The reaction H2(g) + C2H5* → H* + C2H6(g) (exchange with a surface group; the molecule's H atom bonds to the surface group's C atom, and the rest of the molecule stays on the surface) at a surface Ga atom on otherwise clean GaN(10-10) (a neighbouring N bears H, 1.32 nm² cell) was studied in r2SCAN+rVV10, where its transition-state interatomic distance of the H–C bond made in the reaction equals 1.46 Å, its transition-state interatomic distance of the H–H bond broken in the reaction equals 1.00 Å, its transition-state interatomic distance of the Ga–C bond broken in the reaction equals 2.16 Å and its lower bound on the size of the imaginary frequency along the reaction coordinate at the TS equals 928 cm-1.